VNi [No. 123]
functional: HISS
elastic Debye temperature θ<sub>D</sub>: 515.6 K

AcAg<sub>2</sub>BS<sub>4</sub> [No. 23], -2.4% strain applied along the [100] axis
functional: DFT (r2SCAN)
wavenumber of the lowest-lying optical phonon at the Brillouin zone centre (negative if imaginary): 23.42 1/cm

CaCd<sub>5</sub>P<sub>4</sub> [No. 164]
functional: DFT (PBEsol)
volume: 21 Å3/atom

Ag<sub>2</sub>CdSiS<sub>3</sub>Se [No. 8]
functional: HLE16
average electronic part of the relative permittivity: 4.664
n<sub>avg</sub> (long-wavelength limit, mean over directions): 2.160

TaInSeCl<sub>4</sub> [No. 5]
functional: DFT (r2SCAN)
volume: 29 Å3/atom

TiPSe [No. 71]
functional: DFT (PBEsol)
wavenumber of the lowest-lying optical phonon at the Brillouin zone centre (negative if imaginary): 137.6 1/cm

HgGa<sub>4</sub>As<sub>4</sub>S [No. 160]
functional: DFT (PBEsol)
Hill-averaged shear modulus G<sub>H</sub>: 37.13 GPa
VRH Young's modulus: 94.07 GPa
c<sub>11</sub>: 120.7 GPa
c<sub>12</sub>: 39.90 GPa
c<sub>13</sub>: 36.28 GPa

ordered Sr<sub>0.8</sub>Ca<sub>0.2</sub>S [No. 139]
functional: DFT (PBEsol)
Δn (n<sub>e</sub> − n<sub>o</sub>): 0.001

monoclinic ZrO2 [P21/c], at 15 GPa
functional: DFT (r2SCAN)
wavenumber of the lowest-lying optical phonon at the Brillouin zone centre (negative if imaginary): 192.5 1/cm
average lattice thermal conductivity at 300 K: 17.98 W m⁻¹ K⁻¹
orientation-averaged phonon thermal conductivity at 300 K for isotopically pure material: 18.25 W m⁻¹ K⁻¹
measured: ZrO2 (monoclinic, P21/c) at ambient pressure: thermal conductivity 7.1 W/(m K) (ceramic, 298 K)

Ge<sub>2</sub>MgSe<sub>2</sub>Te [No. 71]
functional: r2SCAN+rVV10
remark: doubtful: the gap is so narrow that the bands may be inverted
m<sub>h</sub>* (harmonic average over directions): 0.103 m₀

tantalum diphosphide [No. 2]
functional: PET-OMAD-S (machine-learned potential)
elastic Debye temperature θ<sub>D</sub>: 452.6 K

LuSbO<sub>4</sub> [No. 12]
functional: DFT (r2SCAN)
crystal density: 6.764 g/cm3
average distance from each atom to its closest neighbor: 1.968 Å
unit-cell edge length a: 13.44 Å
b: 3.969 Å
lattice parameter c: 6.946 Å
β angle of the conventional unit cell: 107.0 deg